DFT results

We ran DD-PBE0 on HSE06 geometries on Re on Ga's site in β-Ga2O3 [C2/m] (charge +2, spin 1, on the Ga site with 6 O at a mean 2.00 Å, about C1 symmetry, nucleus: Ga with 6 O at 1.90 to 2.12 Å, 3.13 Å from the atom with the most spin) and found that its e²qQ/h for ⁶⁹Ga is 17.6 MHz and its site spin magnetisation (Voronoi-cell integration) is 0.012 electrons.

We ran r2SCAN on HSE06 geometries on Ca on Ga's site next to Ge on Ga's site in wurtzite GaN [P63mc] (charge +1, spin 1/2, about C1 symmetry, nucleus: Ga with 4 N at 1.92 to 1.98 Å, 1.98 Å from the atom with the most spin) and found that its e²qQ/h for ⁶⁹Ga is 22.7 MHz and its site spin magnetisation (Voronoi-cell integration) is -0.006 electrons.

We ran r2SCAN on HSE06 geometries on the gallium–lithium complex (Ga_Al–Li_Al) in w-aluminium nitride (charge -1, spin 1/2, about Cs symmetry, nucleus: Ga with 4 N at 1.92 to 1.97 Å, part of the defect, 1.93 Å from the atom with the most spin) and found that its e²qQ/h for ⁶⁹Ga is 17.4 MHz and its site spin magnetisation (Voronoi-cell integration) is -0.007 electrons.

We ran HSE on Ga on Zr's site next to N on O's site in monoclinic ZrO2 [P21/c] (charge +1, spin 1/2, on the O site with 3 Zr at a mean 2.09 Å, about C1 symmetry, nucleus: Ga with 4 O at 1.85 to 2.17 Å and 1 N at 1.93 Å, part of the defect, 1.93 Å from the atom with the most spin) (remark: this charge is never the stable one) and found that its e²qQ/h for ⁶⁹Ga is -25.3 MHz, its quadrupole asymmetry parameter is 0.75, its site spin magnetisation (Voronoi-cell integration) is -0.004 electrons, its s-orbital spin population in the atom's PAW sphere is -0.006 electrons, its p-orbital spin population in the atom's PAW sphere is -0.007 electrons and its d-projected spin magnetization within the atom's PAW sphere is 0.004 electrons.

When the carbon–gallium complex (C_O–Ga_Al) in alpha-aluminum(III) oxide [R-3c] (charge -1, spin 1/2, about C1 symmetry, nucleus: Ga with 1 C at 1.86 Å and 5 O at 1.92 to 2.20 Å, part of the defect, 1.86 Å from the atom with the most spin) is calculated with HSE, the e²qQ/h for ⁶⁹Ga is -58.8 MHz, the quadrupole asymmetry parameter is 0.36, the site spin magnetisation (Voronoi-cell integration) is 0.016 electrons, the s-orbital spin population in the atom's PAW sphere is -0.005 electrons, the p-orbital spin population in the atom's PAW sphere is 0.002 electrons and the d-projected spin magnetization within the atom's PAW sphere is 0.012 electrons.

When the gallium–tungsten complex (Ga_Hf–W_Hf) in ordered Hf0.5Zr0.5O2 [Pc] (polar orthorhombic phase, Hf and Zr in alternate (001) planes, charge -2, spin 3/2, about C1 symmetry, nucleus: Ga with 6 O at 1.93 to 2.19 Å, part of the defect, 3.52 Å from the atom with the most spin) is calculated with PBEsol on HSE06 geometries (remark: the sign means little, as η is near 1), the e²qQ/h for ⁶⁹Ga is 9.64 MHz.

When the gallium–indium complex (Ga_Sn–In_Sn) in tetragonal rutile tin(IV) oxide (charge -1, spin 1/2, about Cs symmetry, nucleus: Ga with 6 O at 1.91 to 2.13 Å, part of the defect, 2.13 Å from the atom with the most spin) is calculated with r2SCAN on HSE06 geometries, the e²qQ/h for ⁶⁹Ga is -7.68 MHz and the site spin magnetisation (Voronoi-cell integration) is -0.008 electrons.